Sm6US12 (space group R-3, rhombohedral)
functional: r2SCAN+rVV10
remark: 4f levels left out
formation energy with SOC: -2.166 eV atom⁻¹